Pd3LaS4 (space group Pm-3n), (110) face, top layer half a plane of PdS2, then Pd | r²SCAN | shift of the outer Pd atoms toward the vacuum, relative to the slab midplane: -0.39 Å | shift of the outer S atoms toward the vacuum, relative to the slab midplane: -0.13 Å
PdO2 (space group P42/mnm), (101) surface, ending in O over Pd | r²SCAN | shift of the outer O atoms toward the vacuum, relative to the slab midplane: 0.06 Å
Sn2Cu2Eu (space group C2/m), (40-1) face, top layer Cu, then EuSn2 | r²SCAN | shift of the outer Cu atoms toward the vacuum, relative to the slab midplane: -0.27 Å
Ti2In2O7 (space group C2/m), (111) face, top layer O, then O and In | r²SCAN | shift of the outer O atoms toward the vacuum, relative to the slab midplane: -0.05 Å
Bi4Rh7S4 (space group C2/m), (20-1) face, top layer half a plane of Rh, then Bi | r²SCAN | shift of the outer Rh atoms toward the vacuum, relative to the slab midplane: -0.40 Å
Sr2SnGe (space group P21/m), (100) surface, ending in Sn over Sr | r²SCAN | shift of the outer Sn atoms toward the vacuum, relative to the slab midplane: -0.02 Å
fluorite-type GdH2, (110) face, top layer GdH2, then GdH2 | r²SCAN | shift of the outer Gd atoms toward the vacuum, relative to the slab midplane: -0.20 Å | shift of the outer H atoms toward the vacuum, relative to the slab midplane: 0.05 Å
AgAlTeS (space group Cc), (010) surface, ending in Ag over Te | r2SCAN+rVV10 | shift of the outer Ag atoms toward the vacuum, relative to the slab midplane: -0.71 Å
zinc-blende ZnSe, (110) face, top layer ZnSe, then ZnSe | r²SCAN | shift of the outer Zn atoms toward the vacuum, relative to the slab midplane: -0.49 Å | shift of the outer Se atoms toward the vacuum, relative to the slab midplane: 0.16 Å
Sn2OF2 (space group C2/m), (110) face, top layer F, then Sn | r2SCAN+rVV10 | shift of the outer F atoms toward the vacuum, relative to the slab midplane: -0.14 Å
CoAs2O6 (space group P-31m), (0001) surface, ending in half a plane of Co over 3 O | r2SCAN+U | shift of the outer Co atoms toward the vacuum, relative to the slab midplane: -0.66 Å
CaZnSi (space group P63/mmc), (10-12) surface, ending in ZnSi over 2 Ca | r²SCAN | shift of the outer Zn atoms toward the vacuum, relative to the slab midplane: -0.15 Å | shift of the outer Si atoms toward the vacuum, relative to the slab midplane: -0.12 Å
Ir2CaP2 (space group P3_221), (0001) face, top layer half a plane of CaIr, then P | r²SCAN | shift of the outer Ca atoms toward the vacuum, relative to the slab midplane: -0.13 Å | shift of the outer Ir atoms toward the vacuum, relative to the slab midplane: -0.27 Å
Zr3N (space group Cmme), (001) face, top layer 3 Zr, then Zr3N2 | r²SCAN | shift of the outer Zr atoms toward the vacuum, relative to the slab midplane: -0.12 Å
Zn2OS (space group I-42d), (110) face, top layer Zn, then OS | r²SCAN | shift of the outer Zn atoms toward the vacuum, relative to the slab midplane: -0.41 Å
In2Se3 (space group P-3m1), (10-12) face, top layer Se, then In | r2SCAN+rVV10 | shift of the outer Se atoms toward the vacuum, relative to the slab midplane: 0.12 Å